Computed values

Formula	Method	Remark	Segregation energy, E_seg, with respect to the most stable bulk site in Rh (negative for attraction) [eV]
aluminum diffusion along the Σ=5 (001) twist boundary of face-centred cubic Rh	RPBE	the same calculation in r2SCAN missed its lab check	-0.14